Computed values

Task: estimate the r²SCAN+rVV10 result for SrMg2Bi2 (0001) (P-3m1)/Xe (111) (Fm-3m), fit 2.
Answer: work of interfacial separation 0.137 J m-2, shortest film–substrate distance 3.61 Å and interface dipole barrier 0.305 eV

Task: estimate the r²SCAN+rVV10 result for Pm-3m Rb3AuO(110) on P63mc GaN(11-20).
Answer: work of interfacial separation 0.355 J m-2, shortest film–substrate distance 3.05 Å and interface dipole barrier -2.06 eV

Q: What does r²SCAN+rVV10 give for single-layer PtSe2 contacted by Ru (10-11) (remark: the sheet didn't stay whole)?
A: The unrelaxed work of adhesion is 2.15 J m-2, the sheet-to-surface distance is 2.02 Å, the work function Φ of the contact is 5.04 eV and the VL shift on addition of the two-dimensional layer is 0.0358 eV.

Q: What does r²SCAN+rVV10 with HSE06 band edges give for a RbErO2 (10-14) (R-3m)/La2Hf2O7 (110) (Fd-3m) junction (remark: 4f levels left out)?
A: The band offset VBM(film) − VBM(substrate) is 1.01 eV and the band offset CBM(film) − CBM(substrate) is 0.197 eV.